{"formula": "breakdown of CHCCH(CH)O already adsorbed on rhodium (100) into CHCHO* and CHC*", "xc": "RPBE//rev-vdW-DF2", "remark": "not checked against measurements", "ΔE_rxn (species adsorbed separately) [eV]": -0.93}
{"formula": "the reaction SiH3SiH2SiH2* → SiH2SiH2* + SiH3* on Si/Ti-terminated Ti5Si3(0001)", "xc": "r2SCAN+rVV10//rev-vdW-DF2", "remark": "not checked against measurements; run without spin, with rev-vdW-DF2's change with spin added; the program warned about an electronic state; an adsorbate has partly split", "ΔE_rxn (species adsorbed separately) [eV]": -1.30}